Compound  Case  Theory  H 1s character of the vertically ionized orbital [%]  La 5d character of the vertically ionized orbital [%]  La 6s character of the vertically ionized orbital [%]  O 2p character of the vertically ionized orbital [%]  r$_{rms}$ (ionized orbital, vertical ionization) [angstrom]
gaseous LaH(OEt)2  name: diethoxohydridolanthanum  ωB97M-V//ωB97X-D3(BJ)  65  12  10  7  1.6